First-principles data

According to PBE, N4 Nb1 Ta1 V2 in Pmm2 (remark: doubtful) has a density of states within about 0.2 eV of the Fermi level of 0.124 states/eV per atom.